formula & symmetry & system & lab value & functional & result \\
\hline
tetragonal ordered In0.4Ga0.6Sb (100) surface & I-4m2 & film 4.4 angstroms in thickness & bulk In0.4Ga0.6Sb (alloy, F-43m): band gap 0.4 eV (polycrystal, 300 K, electrical and optical) & HSE06 & theoretical smallest direct gap 1.286 eV \\
tetragonal GaO (gallium(II) oxide) & P4_12_12 & - & - & vdW-DF & theoretical smallest direct gap 3.793 eV \\
rhombohedral Tl2O (dithallium oxide) & R-3m & sheet, 2-layer & - & r²SCAN+rVV10 & theoretical smallest direct gap 1.137 eV \\
orthorhombic InSbTe3 & Pnma & sheet, 3-layer & - & HISS & theoretical smallest direct gap 1.338 eV; hole mass (harmonic mean over directions) 0.386 m_e \\